Simulation summary

Formula & System & Theory & Reaction entropy at 298 K and 1 bar [J/(mol K)] & Zero-point contribution to the reaction enthalpy [kJ/mol] \\
\hline
the gas-phase oxidative addition Mo(CO)5 + CH4 → MoH(CH3)(CO)5 & - & ωB97X-D3(BJ) & -122.4 & -4.4 \\
gas-phase reaction MoO2Br2 + Si(OCH3)(OSiH3)3 → MoO(OSi(OSiH3)3)(CH3O)Br2 & second reactant: a molecular model of a methoxy group; surface modeled: silica & ωB97X-D3(BJ) & -223.5 & 6.8 \\
gas-phase reaction TaCl$_5$ + HCOOH → Ta(HCOO)Cl$_4$ + HCl & - & ωB97X-D3(BJ) & -26.2 & -10.3 \\
gas-phase reaction Hf(CH3)2Cp2 + SiH3NHSiH3 → Hf(N(SiH3)2)(CH3)Cp2 + CH4 & second reactant: a molecular model of an imide bridge; surface modeled: silicon nitride & ωB97X-D3(BJ) & -55.6 & 3.3 \\
gas-phase reaction Hf(CH3O)(MeCp)2(CH3) + C6H5OH → Hf(OC6H5)(MeCp)2(CH3) + CH3OH & second reactant: a molecular model of a phenolic hydroxyl; surface modeled: an oxidised carbon mask, or a resist & ωB97X-D3(BJ) & -24.1 & -0.6 \\
gas-phase reaction InCl$_3$ + CH$_3$OH → In(CH$_3$O)Cl$_2$ + HCl & - & ωB97X-D3(BJ) & 5.3 & -11.2 \\
GeH$_3$ + CH$_4$ abstraction channel of the gas-phase GeH$_4$ + CH$_3$ reaction & - & ωB97X-D3(BJ) & 3.3 & 14.4 \\
gas-phase reaction Ir(CH$_2$CHCH$_2$)(CO)$_3$ + CH$_3$OH → Ir(CH$_3$O)(CO)$_3$ + CH$_3$CHCH$_2$ & - & ωB97X-D3(BJ) & 30.9 & -3.0 \\
the gas-phase ligand exchange MoF6 + AlH3 → MoHF5 + AlH2F & - & ωB97X-D3(BJ) & 36.1 & 8.5 \\
bimolecular gas-phase abstraction step H + MoF$_5$ → MoF$_4$ + HF & - & ωB97X-D3(BJ) & 39.7 & 15.2 \\
gas-phase reaction MoO2Br2 + Si(NH2)(OSiH3)3 → MoO2(NH2)Br + SiBr(OSiH3)3 & second reactant: a molecular model of an amino group on oxide; surface modeled: silicon oxynitride & ωB97X-D3(BJ) & 0.3 & -0.7 \\
ligand redistribution WF$_6$(g) + BH$_3$(g) → WHF$_5$(g) + BH$_2$F(g) & - & ωB97X-D3(BJ) & 51.1 & 3.9 \\